DFT results

CaGe2Ir [Cmcm] by r2SCAN -> mean Bader charge (Ca) 1.44 e, mean Bader charge (Ir) -1.30 e, mean Bader charge (Ge) -0.07 e
Cl9Pb2Rb3Sn [P-3m1] by r²SCAN+rVV10 -> mean Bader charge (Rb) 0.91 e, mean Bader charge (Pb) 1.30 e, mean Bader charge (Sn) 1.37 e, mean Bader charge (Cl) -0.75 e
AuInS2 [P21] by r²SCAN+rVV10 -> mean Bader charge (Au) 0.18 e, mean Bader charge (In) 1.39 e, mean Bader charge (S) -0.79 e
Cl2HTl [I4/mcm] by r²SCAN+rVV10 -> mean Bader charge (Tl) 0.76 e, mean Bader charge (H) 0.43 e, mean Bader charge (Cl) -0.59 e
Ag7Cu2 [I4/mmm] by r2SCAN -> mean Bader charge (Cu) 0.05 e, mean Bader charge (Ag) -0.01 e
B2C3Th3 [P2/m] by r2SCAN -> mean Bader charge (Th) 2.06 e, mean Bader charge (B) 0.24 e, mean Bader charge (C) -2.22 e
AgI6U [P-31m] by r²SCAN+rVV10 -> mean Bader charge (Ag) 0.35 e, mean Bader charge (U) 1.96 e, mean Bader charge (I) -0.38 e
AuI4KO12 [C2] by r2SCAN -> mean Bader charge (K) 0.90 e, mean Bader charge (Au) 1.27 e, mean Bader charge (I) 2.68 e, mean Bader charge (O) -1.07 e
AgGa4Pd3Sr2 [P-4m2] by r2SCAN -> mean Bader charge (Sr) 1.42 e, mean Bader charge (Pd) -0.96 e, mean Bader charge (Ag) -0.51 e, mean Bader charge (Ga) 0.14 e
FrRbVS3 [C2/m] by r²SCAN+rVV10 -> mean Bader charge (Fr) 0.83 e, mean Bader charge (Rb) 0.83 e, mean Bader charge (V) 1.51 e, mean Bader charge (S) -1.05 e
Ba6AgAu2P [R3] by r2SCAN -> mean Bader charge (Ba) 1.10 e, mean Bader charge (Ag) -1.43 e, mean Bader charge (Au) -1.62 e, mean Bader charge (P) -1.97 e
Sc4OsGa3 [P4/mmm] by r2SCAN -> mean Bader charge (Sc) 1.45 e, mean Bader charge (Os) -1.92 e, mean Bader charge (Ga) -1.29 e
IrMn3Nb2 [C2/m] by r2SCAN -> mean Bader charge (Nb) 0.90 e, mean Bader charge (Mn) 0.04 e, mean Bader charge (Ir) -1.94 e
CuZn2 [Pnma] by r2SCAN -> mean Bader charge (Cu) -0.19 e, mean Bader charge (Zn) 0.09 e
Cl6NpSn [R-3] by r²SCAN+U -> mean Bader charge (Np) 2.36 e, mean Bader charge (Sn) 1.42 e, mean Bader charge (Cl) -0.63 e
Ag5Br12Pu [C2/m] by r²SCAN+rVV10 -> mean Bader charge (Ag) 0.61 e, mean Bader charge (Pu) 2.04 e, mean Bader charge (Br) -0.43 e
Y2IrB6 [Pbam] by r2SCAN -> mean Bader charge (Y) 1.72 e, mean Bader charge (Ir) -0.43 e, mean Bader charge (B) -0.50 e
AgAuP2Rb4 [C2/m] by r²SCAN+rVV10 -> mean Bader charge (Rb) 0.73 e, mean Bader charge (Ag) -0.16 e, mean Bader charge (Au) -0.55 e, mean Bader charge (P) -1.11 e
Ba4AsOTe [Cmcm] by r²SCAN+rVV10 -> mean Bader charge (Ba) 1.25 e, mean Bader charge (As) -1.97 e, mean Bader charge (O) -1.48 e, mean Bader charge (Te) -1.55 e
K3Pu2Se6Y [C2/m] by r²SCAN+rVV10 -> mean Bader charge (K) 0.80 e, mean Bader charge (Y) 1.97 e, mean Bader charge (Pu) 1.75 e, mean Bader charge (Se) -1.31 e
Cl12RaSb2 [P1] by r²SCAN+rVV10 -> mean Bader charge (Ra) 1.70 e, mean Bader charge (Sb) 2.35 e, mean Bader charge (Cl) -0.53 e
Al2CuNi [Fm-3m] by r2SCAN -> mean Bader charge (Ni) -2.02 e, mean Bader charge (Cu) -1.40 e, mean Bader charge (Al) 1.71 e
W4Fe3 [P6/mmm] by r2SCAN -> mean Bader charge (W) 0.14 e, mean Bader charge (Fe) -0.18 e
Ni14RhGa [Amm2] by r2SCAN -> mean Bader charge (Ni) 0.00 e, mean Bader charge (Rh) -0.45 e, mean Bader charge (Ga) 0.49 e